Relaxed structures from a DFT study of the aqueous cleavage of the W-O bond of WO2(OH)-OWO2OH (a cluster model of WO3) by OH⁻; 2 further explicit waters, hydrolysis

They can include metastable forms and fragments. Learned potentials proposed many of the starting structures.

The products' complex (7 H, 10 O and 2 W atoms, charge -1, singlet), relaxed in B3LYP-D4 in a continuum of water:
19
pbc="F F F"
O 0.931 2.573 1.565
W 0.229 1.41 0.481
O 1.792 1.981 -1.187
O 1.541 0.017 0.587
O -1.069 0.677 1.395
W -0.927 -2.838 0.716
O 0.827 -2.611 0.83
O -1.443 -2.251 -0.878
O -1.79 -1.827 2.073
O -0.444 0.173 -1.391
O -1.335 -4.536 0.903
O -0.753 2.704 -0.598
H 1.274 -0.937 0.606
H 0.265 0.062 -2.045
H -1.196 2.352 -1.385
H 2.708 1.72 -0.995
H 1.82 2.923 -1.425
H -1.622 -0.852 1.969
H -0.809 -0.742 -1.22

The reactants' complex (7 H, 10 O and 2 W atoms, charge -1, singlet), relaxed in B3LYP-D4 in a continuum of water:
19
pbc="F F F"
O 0.447 3.025 -0.159
W 0.801 1.889 1.159
O 2.01 2.594 2.228
O -0.678 1.556 2.077
O 1.399 0.242 0.484
W 0.904 -1.584 -0.02
O 1.637 -1.595 -1.595
O 2.023 -2.45 0.988
O -0.368 -3.041 -0.192
O -0.507 -1.229 1.821
O -0.264 1.625 -2.405
O -0.891 -0.501 -0.977
H -0.03 2.24 -1.667
H -1.118 -2.884 -0.787
H -1.345 -1.714 1.767
H -1.582 -0.214 -0.359
H -1.027 2.029 -2.845
H -0.673 0.302 -1.545
H -0.736 -0.291 2.027
